First-principles data

CsCl-type NiAl(110) roughened by a two-layer-high mound of about one monolayer of its own atoms, surface cell area 93 Å²
functional: r2SCAN + Boltzmann transport
remark: this method missed its lab check on pure metals
diffuseness 1 - p of electron scattering (share of drift momentum lost, 0 if specular): 0.890
added resistivity times thickness per surface of a thick film (averaged over current directions): 12.32 μΩ cm nm
added resistivity times thickness per surface of a thick film (current along [001]): 8.55 μΩ cm nm
added resistivity times thickness per surface of a thick film (current along [1-10]): 16.11 μΩ cm nm